Compound	Symmetry	Method	Remark	Magnetic moment per atom [μ_B/atom]
Be3O(CN2)2	P-3m1, no. 164	r²SCAN	-	0.00
Cr3Sb4O6F6	I23, no. 197	PBE	-	0.59
FeCr(BO3)2	P2_1/c, no. 14	r²SCAN+rVV10	-	0.00
Nb3Mo3Os2	R32, no. 155	r²SCAN	-	0.00
La3MgO	Pm-3m	r²SCAN	-	0.00
PbAuF8	P1, no. 1	r²SCAN	-	0.00
Cs2S	P63/mmc	r²SCAN+rVV10	-	0.00
SnP2S	Pmn2_1, no. 31	optB86b-vdW	-	0.00
MnNiAs	R3m, no. 160	r²SCAN	-	1.36
B2C	P4/mmm	r²SCAN	-	0.00
SrCuAu	P-6m2, no. 187	r²SCAN	-	0.00
LiCoF4	Pnc2, no. 30	r²SCAN+U	-	0.00
LiMgAs	F-43m	r²SCANh	-	0.00
ThIr2As2	P4/nmm	PBE	-	0.00
BaAu2F8	P-1, no. 2	r²SCAN	-	0.00
NaAuF2	P6_222, no. 180	HSE06	-	0.00
CoSnF7	Cmcm	r²SCAN	-	0.00
SrEuNBr	P6_3mc, no. 186	r²SCAN	the magnetic order is undecided	1.75
CsRbSe	R-3, no. 148	PBE	-	0.00
Bi4Te3Se3	R3m, no. 160	r²SCAN+rVV10	-	0.00
Ta7W9Mo2	P-3m1	r²SCAN	-	0.00
Sb3AsO6	P21	PBE	-	0.00
BaLaTa2N5	P4/mmm	r²SCAN	-	0.00
Na2Ga2As2O	P-6m2, no. 187	r²SCAN	-	0.00
MnCrO2(OH)2	Cc, no. 9	PBE+U	-	0.12
Li2Mn5F12	C2/m, no. 12	PBE	-	0.79
K2CaNiF6	Fm-3m, no. 225	r²SCAN	-	0.00
Sn2ClF7	P-4m2	r²SCAN+rVV10	-	0.00
Cs2CdCl4	Fddd, no. 70	PBE	-	0.00
Cs2TlBi	Fm-3m, no. 225	PBE	-	0.00
KBePO4	P6_3, no. 173	r²SCAN	-	0.00
cubic perovskite RbPbBr3	-	HSEsol	-	0.00